Computed values

InN (indium(III) nitride) in P6$_{3}$mc, 1/3[$\bar{1}$2$\bar{1}$0](10$\bar{1}$0) slip, glide plane in the 2.05 Å interlayer gap; r2SCAN (remark: not checked against measurements); γ$_{usf}$ with in-plane atomic positions held fixed and relaxation along the plane normal: 1496 mJ/m²; normalized displacement at the GSFE curve maximum, with atoms relaxed only normal to the fault plane: 0.5; theoretical shear strength from the maximum slope of the γ-surface slip path, with relaxation only perpendicular to the slip plane: 13.88 GPa